VASP (PBEsol, Makov-Payne) predicts that three-coordinate oxygen vacancy neighboring scandium and aluminum in a 4 nm HfO$_{2}$ film with a 3.35 nm SiO$_{2}$ underlayer has an E$_{bind}$ of 1.93 eV, a memory window ΔV$_{th}$ of 3.04 V, a log₁₀(retention time/s) of 4.08 and a log₁₀ of the erasing time in s of -4.72.